Compound & Symmetry & Functional & ε_2^inter(0.5 eV) & ε_2^inter(0.75 eV) & ε_2^inter(1 eV) & ε_2^inter(1.25 eV) & ε_2^inter(1.5 eV) & ε_2^inter(2 eV) \\
\hline
HfTaC₂ & P4/mmm & r2SCAN & 12 & 10 & 7.1 & 5.8 & 4.9 & 4.8 \\
GdSiI & P3̄m1 & r²SCAN+rVV10 & 38 & 13 & 7.5 & 5.0 & 4.3 & 4.2 \\